DFT results

Calculations on the reaction Si-O + H2O → Si-OH + H-O of one molecule with one Si-O bond in a-ZrSiO₄ (for one 1.67 Å Si–O bond chosen for a low-energy transition state, attacked Si bonded to 4 O, leaving O bonded to 1 Si and 2 Zr at 98° and 105° to that bond) with rev-vdW-DF2 on r²SCAN+rVV10 geometries (remark: barely checked against measurements; a learned potential made the glass; probably about 0.2 eV too low, to judge by coupled cluster on molecules; the search is unsure in glasses with a metal) yield a transition-state energy (relative to the free gas and the empty glass) of 0.08 eV.
Calculations on a Ga atom (neighbours O at 1.85, 1.86 and 1.86 Å; nearest metal In at 2.89 Å; 1.96 Å from the defect) with the most spin in its sphere at an O vacancy holding one H (charge 0; as H on metal; the missing O was bonded to 1 In, 2 Ga and 1 Zn; nearest metals In at 1.8 Å, Ga at 2.0 Å, Zn at 2.2 Å, Ga at 2.5 Å and Ga at 3.5 Å) in amorphous In-Ga-Zn oxide (In:Ga:Zn = 3:2:1) with DFT-r2SCAN (remark: a learned potential made the glass; it may ionize in a larger cell; this form is never the stable one in HSE06) yield a net s spin on the atom (in its PAW sphere) of 0.062 electrons, a net p spin on the atom (in its PAW sphere) of 0.072 electrons and a net d spin on the atom (in its PAW sphere) of 0.008 electrons.